Computed values

[r²SCAN] Hf2Zr2VN5 (space group C2/m), (110) surface, 11.9 Å film (remark: doubtful): E_vac − EF = 3.81 eV
[HSE] BaGeRhSr(11-20) (space group R3m, No. 160), film thickness 6.5 Å: E_vac − EF = 2.50 eV
[r2SCAN+SOC] beta-niobium hemicarbide(11-20) (space group P-31m, No. 162), film thickness 5.4 Å: E_vac − EF = 3.34 eV
[GGA-PBEsol] PtNi3 (space group C2/m), (010) surface, 3.9 Å film: E_vac − EF = 4.85 eV